Computed values

Calculations on Sb$_4$Zn (P2$_1$/c) (using the CdSb$_4$ cell parameters) with PBE yield an average nearest-neighbor distance of 2.805 angstrom and an average nearest-neighbor distance at the 6-coordinate Zn site of 3.109 angstrom.